formula & symmetry & theory & D(E) averaged from about 0.4 eV below to about 0.4 eV above E$_{F}$ [states/eV per atom] \\
\hline
Ca4Mg3 & R-3 & LDA & 0.869 \\